r²SCAN+D4 run on BaAl2S4 (barium thioaluminate) (space group I422), (1 0 0) face, 7.7 Å film finished: surface energy per unit area = 0.34 J m⁻²
PET-OMAD-S (machine-learned potential) run on Na3LaCl6 (space group R-3), (11-20) face, 10.5 Å film finished: surface energy per unit area = 0.19 J m⁻²
HSE06 run on Ru2CoNiAl4 (space group I4/mmm), (1 0 0) face, 4.2 Å film (remark: doubtful: it includes the strain energy of another functional's geometry) finished: surface energy per unit area = 2.45 J m⁻²
HSE06 run on YZr2Ga (space group Cmcm), (1 1 0) face, 8.3 Å film (remark: doubtful: it includes the strain energy of another functional's geometry) finished: surface energy per unit area = 1.56 J m⁻²
HISS+SOC run on TiGa2F8 (space group C2/m), (0 1 0) face, 6.9 Å film (remark: doubtful: it includes the strain energy of another functional's geometry) finished: surface energy per unit area = 0.21 J m⁻²
r2SCAN run on YRu2CP (space group Cmcm), (100) surface, 5.6 Å film finished: surface energy per unit area = 2.21 J m⁻²
PET-OMAD-S (machine-learned potential) run on Nb2WMo3 (space group Cmmm), (010) surface, 6.7 Å film finished: surface energy per unit area = 3.03 J m⁻²
optB88-vdW run on BaAg2Bi2 (space group P4/nmm), (1 0 0) face, 9.9 Å film (remark: doubtful: it includes the strain energy of another functional's geometry) finished: surface energy per unit area = 0.59 J m⁻²
PBEsol run on KNCO (space group R3m), (11-20) surface, 12.5 Å film finished: surface energy per unit area = 0.17 J m⁻²
r²SCAN+rVV10 run on scheelite-type CaMoO4 (space group I41/a), (001) surface, 11.3 Å film (remark: doubtful: it includes the strain energy of another functional's geometry) finished: surface energy per unit area = 0.72 J m⁻²
PET-OMat-S+D3(BJ) (machine-learned potential) run on In4P2AsSb (space group P3m1), (11-20) face, 8.6 Å film finished: surface energy per unit area = 0.56 J m⁻²
EAM (force field) run on Fe3CoNi (space group P4mm), (1 1 0) face, 5.2 Å film finished: surface energy per unit area = 1.70 J m⁻²
EAM (force field) run on MgTiTa (space group P4/nmm), (1 1 0) face, 4.6 Å film finished: surface energy per unit area = 1.17 J m⁻²
LDA run on ε-FeSi-type nickel monosilicide, (0 0 1) face, 6.7 Å film (remark: doubtful: it includes the strain energy of another functional's geometry) finished: surface energy per unit area = 1.27 J m⁻²
MACE-MPA-0 (machine-learned potential) run on Ti2AlN (space group P6_3/mmc), (10-10) face, 10.3 Å film finished: surface energy per unit area = 2.46 J m⁻²
HISS run on Gd2AgZn (space group P4/mmm), (1 1 0) face, 10.1 Å film (remark: doubtful: it includes the strain energy of another functional's geometry) finished: surface energy per unit area = 1.04 J m⁻²
PBEsol run on BaRhCu2 (space group R-3m), (11-20) face, 8.5 Å film finished: surface energy per unit area = 1.18 J m⁻²
HSE06 run on Pd2ZnIn2 (space group P4/mbm), (100) surface, 10.3 Å film (remark: doubtful: it includes the strain energy of another functional's geometry) finished: surface energy per unit area = 1.36 J m⁻²
LDA run on NaAuC2 (space group P4/mmm), (110) surface, 10.5 Å film finished: surface energy per unit area = 0.25 J m⁻²
HSE06 run on RhNi3 (space group Pm-3m), (1 1 1) face, 6.2 Å film (remark: doubtful: it includes the strain energy of another functional's geometry) finished: surface energy per unit area = 1.18 J m⁻²
r2SCAN run on IrBiS (space group Pca2_1), (1 0 0) face, 12.3 Å film finished: surface energy per unit area = 1.01 J m⁻²
r2SCAN run on Co2Cu5 (space group R-3m), (11-20) face, 5.0 Å film finished: surface energy per unit area = 2.04 J m⁻²
PBEsol run on Pd8AuSn2 (space group Immm), (0 1 0) face, 10.8 Å film finished: surface energy per unit area = 1.63 J m⁻²
PBEsol run on Sr2CuO2ClBr (space group I4mm), (100) surface, 7.9 Å film finished: surface energy per unit area = 0.80 J m⁻²
r²SCAN+SOC run on Ti2TaNbC3 (space group R3m), (11-20) face, 7.7 Å film (remark: doubtful: it includes the strain energy of another functional's geometry) finished: surface energy per unit area = 3.31 J m⁻²
PBEsol run on PtNi5 (space group P4/mmm), (110) surface, 10.9 Å film finished: surface energy per unit area = 2.39 J m⁻²
r2SCAN run on In4GaP4As (space group Imm2), (1 0 0) face, 8.2 Å film finished: surface energy per unit area = 0.69 J m⁻²
r2SCAN run on Ti4RuFe3 (space group P4/mmm), (1 1 0) face, 8.4 Å film finished: surface energy per unit area = 2.88 J m⁻²
PBEsol run on MgZrAg (space group P4/nmm), (1 0 1) face, 12.6 Å film finished: surface energy per unit area = 1.46 J m⁻²
PBEsol run on NbW2Mo8 (space group C2/m), (0 0 1) face, 11.9 Å film finished: surface energy per unit area = 3.60 J m⁻²
HISS run on Hg3ZnTe4 (space group R3m), (11-20) face, 11.3 Å film (remark: doubtful: it includes the strain energy of another functional's geometry) finished: surface energy per unit area = 0.18 J m⁻²
HSEsol run on TiTaCu (space group P4/nmm), (100) surface, 9.5 Å film (remark: doubtful: it includes the strain energy of another functional's geometry) finished: surface energy per unit area = 2.45 J m⁻²